Calculated properties

We ran HSE06 on C₂₂H₂₀N₂O₁₈U₂ (P1̄, No. 2) and found that its computed band gap is 3.30 eV.

We ran r2SCAN+rVV10 on C₁₄H₂₆N₄O₁₀ (P1̄, No. 2) and found that its m_e* at 21° from [11̄0] is 26 m₀ and its m_e* at 21° from [110] is 47 m₀.

We ran r2SCAN on YAuZn (P6₃/mmc, No. 194) and found that its mean Y Bader volume is 15.5 Å^3, its mean Au Bader volume is 28.8 Å^3 and its mean Zn Bader volume is 17.3 Å^3.

When MgNi₂RhN (P4/mmm, No. 123) is calculated with r2SCAN, the magnetic moment is 0.00 μ_B/atom.

We ran r2SCAN on NiRhZnGe (I4̄m2, No. 119) and found that its nearest-neighbour Ni–Ge distance is 2.58 Å, its nearest-neighbour Ni–Zn distance is 2.58 Å and its nearest-neighbour Rh–Zn distance is 2.58 Å.

We ran r2SCAN on Ni6Pt2Sb (P-1) and found that its Pt-projected spin moment magnitude from a calculation with spin-orbit coupling is 0.26 Bohr magnetons and its total spin magnetization with SOC is 3.40 μB per formula unit.

When Cs₂RuBr₆ (I4/mmm, No. 139) is calculated with HSE06, the computed smallest direct gap is 1.71 eV.

When WMnRh₆ (P4/mmm, No. 123) is calculated with r2SCAN, the DOS at the Fermi level (SOC included) is 0.68 per eV per atom and the atomisation energy per atom including spin-orbit effects is 5.57 eV per atom.

We ran r2SCAN on MoCoP₂ (P6₃/mmc, No. 194) and found that its wavelength at the reflectance minimum is 520 nm and its reflectance at the dip minimum is 43 %.

We ran r2SCAN+rVV10 on SrAg2GeTe4 (I222) and found that its interband ε_2 at 3 eV is 7.7 and its interband ε_2 at 5 eV is 10.

When CrCl3 (phase not stated) is measured, the density is 2.95 g/cm³ (X-ray). When rhombohedral CrCl₃ is calculated with r2SCAN+U+rVV10, the G-modulus is 14.3 GPa, the modulus of elasticity in tension is 35.6 GPa, the lateral contraction ratio ν is 0.25, the mass density is 2.96 g/cc, the bulk modulus under hydrostatic loading is 20.3 GPa and the A^U is 3.6.

When Y₃Co₇Cu₂ (R3̄m, No. 166) is calculated with r2SCAN, the elastic constant C11 is 199 GPa, the elastic constant C12 is 120 GPa, the elastic constant C13 is 67.7 GPa, the elastic constant C33 is 190 GPa, the elastic constant C44 is 11.7 GPa and the elastic constant C14 is -7.3 GPa.

We ran r2SCAN on Ti₂VCo (P4/mmm, No. 123) and found that its magnitude of e²qQ/h at the V site is 4.48 MHz, its highest zero-field quadrupole resonance frequency of the V nuclei is 0.960 MHz, its cobalt electric field gradient (V_zz) is -2.97 ×10²¹ V/m², its Co-site field-gradient asymmetry parameter is 0.00, its magnitude of e²qQ/h at the Co site is 30.1 MHz and its highest zero-field quadrupole resonance frequency of the Co nuclei is 6.46 MHz.

We ran r2SCAN on RbTiO(AsO4) (Pna21) and found that its electron effective mass is 6.70 m₀.

We ran r2SCAN on CdGaON (Pca2₁, No. 29) and found that its n(O 2p) per atom summed over filled states is 5.2, its centre of gravity of the occupied O 2p states with respect to the top of the valence band is -2.80 eV, its n(N 2p) per atom summed over filled states is 4.4 and its centre of gravity of the occupied N 2p states with respect to the top of the valence band is -2.18 eV.

When SrAgSi (P-6m2) is calculated with r2SCAN, the nearest-neighbour Ag–Si distance is 2.53 Å and the nearest-neighbour Sr–Ag distance is 3.40 Å.

When RhCuZn₃ (Cmcm, No. 63) is calculated with r2SCAN, the width of the hyperbolic frequency range is 0.00 eV and the average interband ε₂ between 800 and 2500 nm is 46.

We ran r2SCAN on HfZr2Cu3Al3 (Amm2) and found that its interband ε_2 at 0.5 eV is 44, its interband ε_2 at 0.75 eV is 47, its interband ε_2 at 1 eV is 49, its interband ε_2 at 1.25 eV is 37, its interband ε_2 at 1.5 eV is 29 and its interband ε_2 at 2 eV is 23.

We ran r2SCAN+rVV10 on La6GeAs2Te3 (C2/m) and found that its DOS at the Fermi level (SOC included) is 0.38 per eV per atom.

When YRhPt₂ (P4/mmm, No. 123) is calculated with r2SCAN, the V/N is 16.8 Å³ per atom.

When La₂Ru₂I (P6₃/mmc, No. 194) is calculated with r2SCAN+rVV10, the average Bader charge of La is 1.46 e, the average Bader charge of Ru is -1.06 e and the average Bader charge of I is -0.81 e.

We ran r2SCAN+rVV10 on Zr₂Te₃ (C2/m, No. 12) and found that its reflectivity for light of wavelength 450 nm is 35 %, its reflectivity for light of wavelength 550 nm is 37 %, its reflectivity for light of wavelength 633 nm is 39 % and its reflectivity for light of wavelength 650 nm is 39 %.

When Hg₂TeBr₃ (P2₁/c, No. 14) is calculated with r2SCAN+rVV10, the V/N is 30.7 Å³ per atom.

When LaNi₄Zn (P6̄m2, No. 187) is calculated with r2SCAN, the lanthanum electric field gradient (V_zz) is 7.71 ×10²¹ V/m², the La-site field-gradient asymmetry parameter is 0.00, the magnitude of e²qQ/h at the La site is 38.4 MHz, the highest zero-field quadrupole resonance frequency of the La nuclei is 8.23 MHz, the zinc electric field gradient (V_zz) is -8.21 ×10²¹ V/m² and the Zn-site field-gradient asymmetry parameter is 0.00.

When Au₄GeBi (F4̄3m, No. 216) is calculated with r2SCAN, the CIELAB lightness L* is 78, the CIELAB a* is 1, the CIELAB b* is -2 and the colour coordinate C* (CIELAB) is 2.

We ran r2SCAN on Pd₈Ga₂Sb (C2/m, No. 12) and found that its absorption cross section per particle volume (C_abs/V) for a small sphere immersed in water, 400 to 700 nm is 21 μm²/μm³ and its absorption cross section per particle volume (C_abs/V) for a small sphere immersed in water, 700 to 1350 nm is 5.8 μm²/μm³.

We ran r2SCAN+rVV10 on PtS₂ (R3̄m, No. 166) and found that its computed volume deformation potential of the minimum direct band gap is 3.17 eV and its bulk modulus under hydrostatic loading is 22.6 GPa.

When TiCuP (Pnma, No. 62) is calculated with r2SCAN, the ρλ figure of merit along the worst transport axis is 36.5 ×10⁻¹⁶ Ω m².

When Sc₂SeBr₂ (R3̄m, No. 166) is calculated with r2SCAN+rVV10, the mean Sc Bader volume is 11.5 Å^3, the mean Se Bader volume is 28.1 Å^3 and the mean Br Bader volume is 34.6 Å^3.

We ran r2SCAN+U on Li₂CoMnCl₆ (R3, No. 146) and found that its effective density of states for holes at T = 300 K is 1.1e+21 per cm³, its energy separation to the next valence band of the same spin is 0.00 eV and its absolute energy difference between the majority- and minority-spin VBMs is 0.45 eV.

When the Mössbauer hyperfine parameters of 119Sn in Ba₂Y₃Sn₄ (P2₁/c, No. 14) is calculated with r2SCAN, the average isomer shift relative to CaSnO₃ or SnO₂ is 1.88 mm/s.

We ran r2SCAN on ScNi₈P₂ (C2/m, No. 12) and found that its absorption cross section per particle volume (C_abs/V) for a small sphere immersed in water, 400 to 700 nm is 19 μm²/μm³ and its absorption cross section per particle volume (C_abs/V) for a small sphere immersed in water, 700 to 1350 nm is 4.6 μm²/μm³.